| Compound | System | Theory | Shortest Rh–As separation, defect charge -1 [angstrom] | off-center distance of the Rh dopant, charge state -1 [angstrom] | Shortest Rh–As separation, defect charge -2 [angstrom] | off-center distance of the Rh dopant, charge state -2 [angstrom] |
|---|---|---|---|---|---|---|
| CuAu-ordered AlGaAs$_2$ | Rh$_{\mathrm{Al}}$, ordered phase of the alloy | HSE06 | 2.43 | 0.02 | 2.41 | 0.18 |